First-principles data

InScSr, film, in (100) orientation,, thickness: approx. 7 Å, indexing: ordered cell by DFT-PBEsol -> WF 3.27 eV
Nb2W in I4/mmm, (001) surface, 9.7 Å film by hybrid DFT (HSE06) -> WF 3.90 eV
AlB2-type B2Cr (11-20) surface in No. 191, 5.9 Å slab by r2SCAN+rVV10 -> WF 5.57 eV [measured: B2Cr (P6/mmm): work function = 3.36 eV (thermionic constant term, thermionic emission)]
Al4Cu5 (110) surface in No. 139, 11.1 Å slab by DFT-PBEsol (remark: doubtful: the k-mesh, or the interpolation on it, may be too coarse) -> WF 4.53 eV
Cu2Sn3, film, in (0001) orientation,, thickness ~8 Å, Ni replacing the outermost Cu atoms by DFT-PBEsol -> WF 4.11 eV
HfSi3Ta4 (101) surface in No. 140, 11.3 Å slab by TM -> WF 4.16 eV
SeTaTe in No. 156, nanosheet, 1 ML by r2SCAN+D3(BJ) (remark: doubtful) -> WF 4.75 eV
IrNb2Si2 (100) surface in No. 127, 12.2 Å slab by DFT (r2SCAN) (remark: doubtful) -> WF 4.26 eV
Rh8Ni in I4/mmm, (001) surface, 5.6 Å film by DFT (r2SCAN) -> WF 4.92 eV
AgPt5Zn6 (010) surface in No. 65, 18.0 Å slab by WC -> WF 4.65 eV
N2Ru (100) surface in No. 58, 8.1 Å slab by TM -> WF 4.53 eV
AgGaSc2 (110) surface in No. 123, 4.7 Å slab by SOGGA -> WF 3.79 eV